Simulation summary

Compound & Space group & Theory & Shear modulus of elasticity [GPa] & Modulus of elasticity [GPa] \\
\hline
dicopper trioxide & R$\bar{3}$c & r2SCAN+U+rVV10 & 98 & 254 \\
Al$_{4}$Fe$_{5}$Gd & Pmmm & r²SCAN & 40 & 106 \\
V2Si2O7 & P-1 & r2SCAN+U & 80 & 209 \\
Zr$_{3}$CsF$_{13}$ & R$\bar{3}$m & r2SCAN+rVV10 & 27 & 68 \\
BeFe$_{3}$WTi & P6$_{3}$mc & r²SCAN & 100 & 255 \\
Mn2CoBe & P42/mnm & r²SCAN & 78 & 190 \\
BiF3-type praseodymium(III) hydride & - & r²SCAN & 29 & 77 \\
MnNi2 & I41/amd & r²SCAN & 85 & 220 \\
tellurium(VI) fluoride & Pnma & r2SCAN+rVV10 & 9 & 23 \\
K2Fe5Ge6O19(OH)3 & P3 & r2SCAN+U & 72 & 187 \\
SnAlF$_{7}$ & P3$_{1}$21 & r²SCAN & 31 & 73 \\
Cr$_{2}$TiZrGe$_{2}$ & I4mm & r²SCAN & 79 & 195 \\